1. V2Fe [P-3m1, No. 164]: DFT (LDA) volume 11.4 Å³/atom
2. InAl3P2As2 [Amm2, No. 38], uniaxial strain ∥ [100]: +1.2%: DFT (r2SCAN) longest distance from P to its first shell of neighbours 2.539 Å, mean transverse strain -0.303 %